First-principles data

According to GGA-PBE, TaNb2Co8Al in Cm has an average distance from Ta to its 12 nearest neighbors of 2.620 Å and an average distance from Nb to its 12 nearest neighbors of 2.612 Å. According to GGA-PBE, Ta3TiSi4 in Fmmm has an average distance from Ta to its 12 nearest neighbors of 2.836 Å.